crystal  space group  system  method  result  measured
orthorhombic TiPdSi2  Pmn2_1  (010) face, t_film = 17.2 Å  PBE  theoretical band gap 0.00 eV  -
tetragonal Ni2ZnO4  I4_1/a  -  PBEsol  net moment 0.29 μB/atom  -
rock-salt SiC  Fm-3m  (001) surface, 8.1 Å film  LDA  surface energy 1.74 J/m2  SiC (hexagonal, P63mc): mean surface energy 3 J/m²
orthorhombic PtSi  Pnma  (100) surface, 13.9 Å film  revPBE  density of states within about 0.2 eV of the Fermi level 0.298 states/eV per atom  -